gas-phase dissociation CoCp(CO)(PH3) → Co(CO)(PH3) + Cp / PBE0-D3(BJ)//ωB97X-D3(BJ) (remark: not checked against measurements) / ΔE_diss(0 K): 3.25 eV
iridium silicide (IrSi) (Pnma), silicon monovacancy / RPBE + transition-state theory with r²SCAN vibrations (remark: the same calculation in r2SCAN missed its lab check on diffusion in compounds; the perfect crystal would probably distort at 0 K; the crystal distorts easily, so it may depend on the cell) / log₁₀ of the defect's own diffusivity parallel to b (cm²/s, not multiplied by defect concentration) at 300 °C: -12.0
gas-phase dissociative ionization e⁻ + BH(NMe2) → BH + NMe2⁺ + 2 e⁻ / B2GP-PLYP-D3(BJ)//ωB97X-D3(BJ) (remark: not checked against measurements; a ground state's spin is unsure; the ion is taken intact, though it has a lower isomer) / thermochemical threshold at 0 K: 13.56 eV
SiH2 adsorbed on bare Mo(110), coverage 0.89 per nm², reacted: split into SiH (on Mo) and H (on Mo), 1 Si-H bond opened / rev-vdW-DF2 (remark: the same calculation in r2SCAN+rVV10 missed its lab check; other products may be lower) / reactive adsorption energy relative to the gas-phase molecule (negative = exothermic): -4.53 eV
OH-terminated amorphous TiO2 (4.1 OH nm⁻²), reaction HfCp2Cl2 → Hf(C5H5)2Cl* + Cl* (HfCp2Cl2 = dichlorobis(cyclopentadienyl)hafnium), 1.46 nm² cell / rev-vdW-DF2//r²SCAN+rVV10 (remark: not checked against measurements; one patch of a glass that a learned potential made) / reaction energy to the adsorbed products relative to the separated reactants (annealed surface): -1.20 eV
hydroxylated α-Al2O3(0001) with 15.3 bridging OH/nm², reaction O-H* + O-SiH2(NEt2)* → (O)2SiH2* + HNEt2 (later ligand exchange; following O-H* + SiH2(NEt2)2 → O-SiH2(NEt2)* + HNEt2; the grafted Si is bonded to one O of the surface), 1.37 nm² cell / rev-vdW-DF2//r²SCAN+rVV10 (remark: r2SCAN+rVV10 missed its lab check on barriers; a higher saddle may lie on the way) / activation energy E_a: 0.76 eV / ΔE‡_rev (adsorbed products): 0.35 eV
aqueous-phase reaction between H2O and SiF3(OH) forming HF and SiF2(OH)2, undissociated molecules at 1 mol/L in pure water, no explicit solvent / LC-ωPBE-D3(BJ)/SMD//B3LYP-D4 (remark: checked against only a few measurements; the continuum hydrates HF too weakly) / ΔG at 25 °C: 18.0 kJ mol⁻¹
elementary step cyclo[CH2CH2CH2CH2CH2]* → cyclo[CH2CH2CH2CH2CH]* + H* on the Ir(111) surface / rev-vdW-DF2 (remark: this method missed its lab check) / forward barrier E_a,fwd, referenced to the adsorbed reactant: 0.61 eV / E_TS relative to the gas-phase reactant: -0.02 eV
free-standing ZrO2 slab (parent phase: polar orthorhombic Pca21, orientation: (100), cation layers: 6), polar axis c, 1×2 cell, bare, doped with 2 Y for Zr and 1 O vacancy per 51 Å² cell, dopants in the outermost cation layer / r²SCAN+rVV10 (remark: not checked against measurements; the doped film is only metastable; the k-mesh can miss a band edge) / IE (dopant-side face): 6.66 eV / E_vac − E_VBM at the far surface: 7.58 eV / electron affinity of the surface near the dopants: 2.65 eV / χ (surface far from the dopants): 3.57 eV / calculated band gap E_g (counting any surface states): 4.01 eV
diamond cubic Si (Fd-3m), interstitial iron next to a substitutional gallium atom, charge +1, spin 2, about Cs symmetry, nucleus: Si with 3 Si at 2.35 to 2.40 Å, 1 Ga at 2.49 Å and 1 Fe at 2.62 Å, 2.62 Å from the atom with the most spin, mean of 2 alike / hybrid DFT (HSE06) (remark: the isotropic part lacks core polarization) / smallest-magnitude principal value of the ²⁹Si hyperfine tensor: -6.14 MHz / ²⁹Si A-tensor principal component of second-largest magnitude: -6.95 MHz / ²⁹Si principal hyperfine coupling constant of largest magnitude: -15.7 MHz
gas-phase abstraction Ru(chd)(CO)3 + Cl → Ru(cyclo[CH2CHCHCHCHCH])(CO)3 + HCl, chd: 1,3-cyclohexadiene / PBE0-D3(BJ)//ωB97X-D3(BJ) (remark: the same calculation in ωB97M-V missed its lab check on transition metals' reaction enthalpies) / reaction enthalpy ΔH_r (298 K): -70.1 kJ mol⁻¹
amorphous In-Ga-Zn oxide (In:Ga:Zn = 2:1:1), In atom (bonded to 4 O; 3.52 Å from the defect) at an O vacancy (charge 0; the missing O was bonded to 3 In and 1 Zn; nearest metals Zn at 1.7 Å, In at 2.1 Å, In at 2.1 Å, In at 2.6 Å and In at 3.5 Å) / DFT (r2SCAN) (remark: not checked against measurements; a learned potential made the glass; with the core hole its sign may differ) / initial-state ΔBE(In 1s) vs. the In mean in the defect-free film: 0.07 eV / In 1s BE shift (initial state only, same atom, defective minus pristine): 0.16 eV
wurtzite AlN co-doped with In (4.17% of cation sites) and Lu (4.17% of cation sites), stress-free, one quasi-random Al44In2Lu2N48 cell, single domain / DFT-PBEsol (remark: the same calculation in r2SCAN+rVV10 missed its lab check) / piezoelectric coefficient d33: 7.0 pm/V / piezoelectric coefficient d31: -2.9 pm/V / piezoelectric coefficient d15: -3.4 pm/V / clamped-film piezoelectric coefficient d33,f along c: 5.00 pm/V
single O-for-Sc substitution 2.6 Å under the mixed Al–Sc termination of Al3Sc(111), O relaxes off the site / BEEF-vdW on rescaled rev-vdW-DF2 geometries (remark: the same calculation in rev-vdW-DF2 missed its lab check on pure metals; metastable, as the impurity lies lower away from the site) / E_f(O_Sc) referenced to H2O(g) − H2(g) and solid Sc: 1.41 eV / segregation energy relative to the equivalent site 4.9 Å below the surface (negative if this site is favored): -0.51 eV
CrB-type ScSi, r2SCAN structure, axes c < a < b / LAK / Sharvin conductance per unit area through the (001) plane: 0.818 ×10¹⁵ S/m² / Sharvin conductance per unit area through the (100) plane: 0.260 ×10¹⁵ S/m² / Sharvin conductance per unit area through the (010) plane: 0.326 ×10¹⁵ S/m² / Sharvin conductance per unit area through the (110) plane: 0.278 ×10¹⁵ S/m² / Sharvin conductance per unit area through the (101) plane: 0.630 ×10¹⁵ S/m² / Sharvin conductance per unit area through the (011) plane: 0.772 ×10¹⁵ S/m²
2H-MoS2 (P63/mmc), Ge on Mo's site / G0W0@r²SCAN + r²SCAN+rVV10 relaxation energies (remark: not converged with the cell's size; not checked against measurements) / (-2/-1) double acceptor level above the valence band: 0.86 eV